crystal  symmetry  functional  result
OsBaGe3  I4mm  r2SCAN  energy of formation -0.3 eV per atom
LuBr3  R-3  r2SCAN, averaged at 300 K  mean hole mass 1.41 mₑ